crystal  method  real permittivity ε′ at 633 nm  Im(ε) at 633 nm
orthorhombic tungsten diphosphide  r2SCAN  19  15